Computed values

InGaZnO$_4$ (amorphous, quench rate = 270 K/ps), O atom (bonded to 1 Ga and 3 Zn; 3.68 Å from the defect) at interstitial H (charge +1; as a hydroxyl; nearest metals Ga at 2.5 Å, Ga at 2.6 Å, Ga at 2.7 Å, In at 2.8 Å and Zn at 2.8 Å); r²SCAN (remark: such values missed their lab check; a learned potential made the glass); ¹⁷O NMR quadrupolar coupling parameter C_Q 2.49 MHz; EFG tensor asymmetry 0.51